ordered GaTe0.5Se0.5 (P63mc), -0.8% biaxial strain in the (0001) plane by r2SCAN+D3(BJ) → energy difference ΔE with respect to the unstrained lattice 1.464 meV per atom, mean in-plane normal stress in the tension-positive convention -0.903 GPa
Cr1 Mg2 N4 Ta1 (P2/m), +0.75% uniaxial strain along [100] by SevenNet-0 (machine-learned potential) → energy difference ΔE with respect to the unstrained lattice 0.390 meV per atom, axial stress under uniaxial loading (tensile positive) 1.691 GPa
Cu3 Ga2 Pt2 (R3m), -1.5% uniaxial strain along [0001] by PET-OMat-S (machine-learned potential) → energy difference ΔE with respect to the unstrained lattice 1.726 meV per atom, axial stress under uniaxial loading (tensile positive) -2.560 GPa
Cl1 Pr1 S1 (P4/nmm), +3.6% shear strain between [110] and [001] by r2SCAN (remark: doubtful) → energy difference ΔE with respect to the unstrained lattice 2.918 meV per atom